DFT results

## O3 on CO/Ir(111) at a precoverage of 7.8 CO/nm², 1.03 nm² cell
rev-vdW-DF2 results
remark: the layer rearranges into a higher form than its reference, and a lower one may exist; an adsorbed state may be short-lived; it may split as it lands
net Bader charge on the adsorbate: -0.84 e
work function change on adsorption: 0.16 eV
highest harmonic wavenumber of the adsorbate: 771 cm-1

## SiH2I2 adsorbed on Si-terminated TaSi2(10-12) precovered with 11.8 Si per nm², 1.53 nm² cell
rev-vdW-DF2 results
net Bader charge on the adsorbate: -0.01 e
work function change on adsorption: -0.12 eV
highest harmonic wavenumber of the adsorbate: 2181 cm-1

## BHOC(CH3)(CHC(CH3)(O)) on the (100) surface of rhodium
rev-vdW-DF2 results
remark: a bond is so stretched that an adsorbate may be little more than its pieces; some starts fell apart, so it may be short-lived
net Bader charge on the adsorbate: -0.42 e
work function change on adsorption (one adsorbate per 1.16 nm²): -0.57 eV
highest harmonic wavenumber of the adsorbate: 3035 cm-1

## MoCl5 adsorbed on hydroxylated monoclinic HfO2(001), with 7.6 bridging OH per nm², coverage 0.95 per nm², intact
r²SCAN+rVV10 results
remark: at best metastable, as a reacted form is lower in r2SCAN+rVV10
net Bader charge on the adsorbate: -0.33 e
vacuum level shift on adsorption: 0.91 eV
magnitude of the adsorbate's Hirshfeld spin moment: 0.94 μB

## W(CO)6 adsorbed on the clean Ti(0001) surface, coverage 0.84 per nm², intact
r²SCAN+rVV10 results
remark: may include a change of the slab's magnetic state; the slab's magnetism is unchecked; the slab's magnetism is probably much exaggerated; some Bader basins are ill defined
net Bader charge on the adsorbate: -6.81 e

## SiH4 adsorbed on Ru/Si-terminated CsCl-type RuSi(110) precovered with 2.1 tmm per nm², 0.97 nm² cell, tmm: trimethylenemethane
rev-vdW-DF2 results
remark: it may split as it lands
net Bader charge on the adsorbate: 0.04 e
work function change on adsorption: -0.13 eV
highest harmonic wavenumber of the adsorbate: 2113 cm-1

## atomic Cl adsorbed on Si-terminated C54-TiSi2(111) precovered with 5.9 I per nm², 1.36 nm² cell
rev-vdW-DF2 results
remark: the surface itself rearranges; the layer has a lower arrangement that the search missed
net Bader charge on the adsorbate: -0.74 e
work function change on adsorption: -0.07 eV
highest harmonic wavenumber of the adsorbate: 305 cm-1

## CNH2 surface species on tetragonal MoSi2(110) with Mo and Si in the outermost layer
rev-vdW-DF2 results
net Bader charge on the adsorbate: -1.61 e
work function change on adsorption (one adsorbate per 1.25 nm²): -0.42 eV
highest harmonic wavenumber of the adsorbate: 3428 cm-1

## Al(N(CH3)2)(Me-amd) adsorbed on Al/Cu-terminated η2-CuAl(001) (axes b < c < a), Me-amd: N,N'-dimethylacetamidinate
rev-vdW-DF2 results
net Bader charge on the adsorbate: -0.99 e
work function change on adsorption (one adsorbate per 1.48 nm²): -0.41 eV
highest harmonic wavenumber of the adsorbate: 3008 cm-1

## Co(CO)2 on Si-terminated CoSi2(111) with 2.7 Co atoms per nm² preadsorbed, 1.12 nm² cell
rev-vdW-DF2 results
remark: the program warned about an electronic state
net Bader charge on the adsorbate: -0.29 e
work function change on adsorption: 0.66 eV
highest harmonic wavenumber of the adsorbate: 1995 cm-1

## CH2CHCH on Si-terminated NiSi2(111) with 7.8 O atoms per nm² preadsorbed, 1.15 nm² cell
rev-vdW-DF2 results
remark: the surface itself rearranges; the layer rearranges into a lower form than its reference; the layer has a lower arrangement that the search missed; the search may have missed a lower arrangement of the layer; may include a further rebuilding of the surface
net Bader charge on the adsorbate: -1.92 e
work function change on adsorption: -0.15 eV
highest harmonic wavenumber of the adsorbate: 2983 cm-1

## WOCl4 adsorbed on Si-terminated tetragonal WSi2(112) precovered with 6.4 Cl per nm², 1.24 nm² cell
rev-vdW-DF2 results
remark: the surface itself rearranges; the layer has a lower arrangement that the search missed; may include a further rebuilding of the surface
net Bader charge on the adsorbate: -0.17 e
work function change on adsorption: 0.40 eV
highest harmonic wavenumber of the adsorbate: 1018 cm-1

## MoP(PF3)2 on Mo/N-terminated β-Mo2N(001)
rev-vdW-DF2 results
net Bader charge on the adsorbate: -1.02 e
work function change on adsorption (one adsorbate per 1.62 nm²): 0.72 eV
highest harmonic wavenumber of the adsorbate: 827 cm-1

## SiMe3Cl adsorbed on α-cristobalite SiO2(101) with 4.9 OCH3 per nm², coverage 0.61 per nm², intact
r²SCAN+rVV10 results
remark: distant slab atoms move, so it may depend on the cell's size
net Bader charge on the adsorbate: 0.01 e
vacuum level shift on adsorption: 0.27 eV

## SiH3 on Si-terminated NbSi2(10-12) with 6.5 Br atoms per nm² preadsorbed, 1.53 nm² cell
rev-vdW-DF2 results
remark: the surface itself rearranges
net Bader charge on the adsorbate: -0.30 e
work function change on adsorption: 0.13 eV
highest harmonic wavenumber of the adsorbate: 2126 cm-1

## CH3N(CH2)CH2CH2N(CH3)CH3 on Al-terminated NiAl(100)
rev-vdW-DF2 results
net Bader charge on the adsorbate: -1.09 e
work function change on adsorption (one adsorbate per 1.0 nm²): -1.55 eV
highest harmonic wavenumber of the adsorbate: 3016 cm-1